First-principles data

* FePt4Ni4 (I4/mmm): DFT-r2SCAN length of lattice vector a 7.863 Å, c 3.780 Å, mass density 15.22 g/cc, mean nearest-neighbor separation 2.522 Å, min. internuclear distance 2.515 Å
* In4GaAl3P8 (Cm), Ge(Al) center (site 2 of 2), 1 in 6: DFT-r2SCAN length of lattice vector a 13.90 Å, lattice parameter b 8.067 Å, c 6.995 Å, mean dopant–neighbour distance over the 4 closest atoms 2.439 Å, change in cell volume per atom 0.648 %
* D019 Mn3Sn, In(Sn) center, 1 in 6: DFT-r2SCAN (remark: doubtful: the cell may not be fully relaxed) length of lattice vector a 5.676 Å, c 4.532 Å, mean dopant–neighbour distance over the 12 closest atoms 2.845 Å, change in cell volume per atom -4.553 %
* Hf2Mn3Fe (R-3m): DFT-PBEsol length of lattice vector a 4.822 Å, c 12.11 Å
* CsHF (C2/m), K substituting for Cs, 1 in 8: DFT-PBEsol length of lattice vector a 5.757 Å, lattice parameter b 5.758 Å, c 8.498 Å, mean dopant–neighbour distance over the 5 closest atoms 2.702 Å, change in cell volume per atom -2.864 %
* CuGaSn2O6 (R3), Pb(Ga) center, 1 in 4: DFT-r2SCAN length of lattice vector a 5.394 Å, c 14.06 Å, mean dopant–neighbour distance over the 6 closest atoms 2.418 Å, change in cell volume per atom 4.010 %
* Cu2GaAlSe4 (I-42m), Sn substituting for Al, 1 in 5: DFT-r2SCAN length of lattice vector a 5.595 Å, c 11.31 Å, mean dopant–neighbour distance over the 4 closest atoms 2.716 Å, change in cell volume per atom 2.109 %
* AgCu4Zn8 (C2/m): DFT-r2SCAN length of lattice vector a 9.819 Å, lattice parameter b 8.462 Å, c 4.981 Å
* Mg3Pb3P2TeO14 (P321), Ge(P) center, 1 in 4: DFT-r2SCAN length of lattice vector a 8.429 Å, c 5.222 Å, mean dopant–neighbour distance over the 4 closest atoms 1.754 Å, change in cell volume per atom 0.190 %
* Pd2CuIn (P3m1): DFT-r2SCAN length of lattice vector a 2.937 Å, c 8.504 Å, mass density 10.22 g/cc, mean nearest-neighbor separation 2.666 Å, min. internuclear distance 2.587 Å
* Hf4SiN3 (P6_3/mmc): DFT-r2SCAN length of lattice vector a 3.207 Å, c 23.69 Å
* HfTiGaC (P-3m1), B(C) center (next to 6 Ti), 1 in 8: DFT-r2SCAN length of lattice vector a 3.195 Å, c 13.66 Å, mean dopant–neighbour distance over the 6 closest atoms 2.199 Å, change in cell volume per atom 0.901 %
* HfZrCS (P-3m1): DFT-r2SCAN length of lattice vector a 3.402 Å, c 12.12 Å
* monoclinic wolframite-type copper tungstate, Zn(W) center, 1 in 4: DFT-r2SCAN (remark: not the ground state) length of lattice vector a 4.521 Å, lattice parameter b 5.397 Å, c 5.185 Å, mean dopant–neighbour distance over the 6 closest atoms 2.135 Å, change in cell volume per atom -3.439 %
* KLiZnTe2 (I-4m2): DFT-r2SCAN length of lattice vector a 4.385 Å, c 14.93 Å
* Pb2SBr2 (Cmcm): r2SCAN+rVV10 length of lattice vector a 4.233 Å, lattice parameter b 14.14 Å, c 10.36 Å, mass density 6.496 g/cc, mean nearest-neighbor separation 2.890 Å, average interlayer distance d 7.068 Å